DFT results

Si3Ti2 [Fmmm], As dopant on a Si site (As(Si)) (site 1 of 2), 1 in 18
functional: DFT-HSE06
substitution energy: 0.02 eV

CoFe4Mn [P3m1]
functional: DFT-r2SCAN
remark: without LO-TO splitting
highest zone-center phonon: 326 cm-1

Pb5S3SeTe (100) surface [Imm2], 6.4 Å film
functional: DFT-r2SCAN
mean distance to the nearest neighbour: 2.904 Å
distance between the film's outermost nuclei: 4.642 Å
shortest distance between two atoms: 2.798 Å

β2-F6Na2U, neutral Na vacancy (V(Na)), 27-atom cell
functional: DFT-PBEsol
mean outward shift of the defect site's first shell of neighbours: 0.110 Å
largest shift of a host atom: 0.327 Å